Simulation summary

## Ca4SnBi intermetallic (space group P4mm), on the lattice of Ca4AlBi
DFT-r2SCAN results
average nearest-neighbor distance: 3.233 Å
mean distance between the tin site and the 9 closest atoms: 3.351 Å

## PtNiGeSi (space group Pmc21), +3% uniaxial strain along [001], other dimensions held
DFT-PBEsol results
average nearest-neighbor distance: 2.355 Å
shortest Pt–neighbor distance in the first coordination shell: 2.369 Å
distance from Pt to its farthest first-shell neighbor: 2.934 Å

## Ti2CoCu intermetallic (space group P4/mmm), +2.25% shear strain between [100] and [001]
DFT-PBEsol results
average nearest-neighbor distance: 2.541 Å
shortest Cu–neighbor distance in the first coordination shell: 2.623 Å
distance from Cu to its farthest first-shell neighbor: 3.109 Å

## Al3B3N4As2 (space group P3m1), on the lattice of Al3B3N4P2
rev-vdW-DF2 results
average nearest-neighbor distance: 1.873 Å
mean distance between the arsenic site and the 3 closest atoms: 2.348 Å

## Cd7Sb (cadmium antimonide) (space group P4/mmm), on the lattice of Cd7Ge
DFT-r2SCAN results
average nearest-neighbor distance: 3.065 Å
mean distance between the antimony site and the 12 closest atoms: 3.179 Å

## MnCo7 intermetallic (space group P4/mmm), +2.4% biaxial strain in the (001) plane, other dimensions held
DFT-PBEsol results
average nearest-neighbor distance: 2.469 Å
shortest Co–neighbor distance in the first coordination shell: 2.456 Å
distance from Co to its farthest first-shell neighbor: 2.511 Å

## TaNbO5 (space group P2/m), +3.38% shear strain between [010] and [100]
DFT-PBEsol results
average nearest-neighbor distance: 1.893 Å
shortest Nb–neighbor distance in the first coordination shell: 1.845 Å
distance from Nb to its farthest first-shell neighbor: 2.209 Å

## InScN2 (indium scandium nitride) (space group P3m1), on the lattice of InAlN2
DFT (LDA) results
average nearest-neighbor distance: 2.003 Å
mean distance between the scandium site and the 4 closest atoms: 1.990 Å